- Sc6B8NF (space group P3m1): DFT-r2SCAN shear modulus of elasticity 146 GPa, Young's modulus 342 GPa